First-principles data

Calculations on PbFe2Se4 (I422) (transition: Néel) with r²SCAN linear response yield a Weiss temperature from linear-response exchange parameters of -1915 K, a spin-wave bandwidth (linear response) of 214 meV and a spin-wave velocity (linear response) of 104.9 km s⁻¹. With r²SCAN linear response, we obtain for Mn2FeSi (F-43m, #216) (transition: Curie) a Weiss temperature from linear-response exchange parameters of -1694 K, a spin-wave bandwidth (linear response) of 436 meV and a spin stiffness D from linear-response theory of 566 meV Å². Calculations on MnO (F-43m) (transition: Néel) with r²SCAN linear response yield a Weiss temperature from linear-response exchange parameters of -1356 K, a spin-wave bandwidth (linear response) of 78 meV and a spin-wave velocity (linear response) of 26.7 km s⁻¹. Measurements on MnO (fcc, Fm-3m) find a Curie-Weiss temperature of -610 K. Calculations on Mn2Co4SnSb (P4/mmm) (transition: Curie) with PBE linear response yield a Weiss temperature from linear-response exchange parameters of 965 K, a spin-wave bandwidth (linear response) of 687 meV and a spin stiffness D from linear-response theory of 597 meV Å².